Calculated properties

band alignment in G0W0 (on r2SCAN's bands) gives a (11-1)-oriented Cd(C6H4N5)2·2H2O surface (space group P21/c, #14) an E_vac − E_VBM (G0W0, lowest-energy surface) of 8.50 eV and an E_vac − E_CBM (G0W0, most stable face) of 2.85 eV.
r2SCAN+D4 predicts that ZrTaTe4 (space group P-3m1, #164) has a formation energy of -0.7 eV/atom.
the study of a defect (r2SCAN+rVV10, against HSE06's band edges, with one trapped carrier's self-interaction removed) predicts that Na on Mg's site in MgZnTe2 (space group P-4m2) has a defect formation energy for a midgap Fermi level, minimized over the allowed atomic chemical potentials of 0.50 eV.
r2SCAN gives Hf3CuGa3 (space group Cmcm, #63) a K0 of 135 GPa.
HSE06 gives RbC4O3N2H4I (space group P21/c) a calculated smallest direct band-gap energy Eg,dir of 3.99 eV.
r2SCAN gives Ba5Rh2 (space group C2/c, #15) a net magnetization of 0.0 μ_B/atom.
r2SCAN predicts that LaRu2Ge2 (space group I4/mmm, #139) has a formation energy of -0.7 eV/atom.
r2SCAN gives rhombohedral NaNbO3 (space group R3c, #161) a K0 of 119 GPa. Measurements on NaNbO3 (Pbcm) find a bulk modulus of 157.5 GPa (298 K).
r2SCAN predicts that a (221)-oriented WSi surface (space group P213, #198) has a surface energy per unit area of 2.6 J m⁻².
r2SCAN gives Zr3C2 (space group P-3m1, #164) a ρ of 6.28 g cm⁻³, a crystal binding energy relative to isolated atoms of 7.31 eV/atom and an electronic density of states at the Fermi level N(EF) of 0.378 per eV per atom.
HSE06 gives In12Sb3PO28 (space group C2/m, #12) a net magnetization of 0.0 μ_B/atom.
PBEsol gives ScTi2N3 (space group P-3m1) a ρ of 5.15 g cm⁻³, an E_compound − E_competing phases of 0 meV/atom and an electronic density of states at the Fermi level N(EF) of 0.33 per eV per atom.
r2SCAN+rVV10 predicts that Ge3As2Te6 (space group R-3m, #166) has a G of 30 GPa and a Young modulus of 72 GPa.
r2SCAN predicts that MnP-type RhSb has a calculated electronic band gap of 0.0 eV.
r2SCAN+U+rVV10 predicts that Mn2SnCl6 (space group P-31m) has a net magnetization of 0.0 μ_B/atom.
r2SCAN predicts that a (10-10)-oriented Hf5Ag3N surface (space group P63/mcm, #193) has a surface energy per unit area of 1.8 J m⁻².
r2SCAN gives a (130)-oriented Ta3GaN surface (space group Cmcm, #63) a surface energy per unit area of 1.7 J m⁻².
r2SCAN gives Nb4InC2 (space group Cmcm, #63) a net magnetization of 0.0 μ_B/atom.
r2SCAN predicts that a (01-15)-oriented Ta6C3N surface (space group R3, #146) has a surface energy per unit area of 3.1 J m⁻².
r2SCAN predicts that Zr4TaAl3 (space group I4/mcm, #140) has a K0 of 117 GPa.
HSE06+D3 predicts that Cu3TaTe2S2 (space group Cmm2, #35) has a calculated electronic band gap of 1.9 eV.
r2SCAN gives a (10-12)-oriented Nd5Si3C surface (space group P63/mcm, #193) a surface energy per unit area of 0.8 J m⁻².
HSE06+D3 gives Cu3NbSe2S2 (space group Cmm2) a calculated electronic band gap of 2.3 eV.
NEVPT2 gives HgCdSbBr (space group Pmma, #51) a Co²⁺ ⁴A_2 → ⁴T_1(F) transition energy of 0.598 eV and a Co²⁺ ⁴T_1(P) band position of 2.21 eV.
HSE06 predicts that LiSnSe2 (space group Cm, #8) has a formation energy of -0.8 eV/atom.
r2SCAN+rVV10 predicts that ordered Cs0.25K0.75 (space group P63/mmc, #194) (remark: the magnetic order is undecided) has a largest local moment of 0.08 Bohr magnetons, a magnetisation μ0M of 0.02 T and a magnitude of the spin polarisation P at the Fermi energy of 28 %.
r2SCAN+rVV10 gives LiCoAs (space group P4/nmm, #129) a K0 of 77 GPa.
r2SCAN, against HSE06's band edges gives a substitutional nickel impurity at the zirconium site in polar orthorhombic ZrO2 a donor ionization energy of 4.43 eV, a depth of the deepest Ni level of 1.85 eV and an acceptor transition level relative to the valence band maximum of 1.44 eV.
r2SCAN predicts that Ti4PdCu (space group Cmmm, #65) has a calculated electronic band gap of 0.0 eV.
r2SCAN gives RbPrB12O (space group Imm2) (no spin) a ρ of 3.83 g cm⁻³ and an electronic density of states at the Fermi level N(EF) of 0.005 per eV per atom.
r2SCAN predicts that Ti3InB (space group Pm-3m, #221) has a ρ of 5.54 g cm⁻³, an E_compound − E_competing phases of 16 meV/atom, a crystal binding energy relative to isolated atoms of 5.00 eV/atom and an electronic density of states at the Fermi level N(EF) of 0.29 per eV per atom.
a learned potential, at 300 K with vibrations, on a structure that the potential relaxed and DFT didn't predicts that Mg2TiRh3 (space group Cmmm, #65) has a MLIP atomic volume at room temperature with phonon contributions of 14.59 A^3/atom.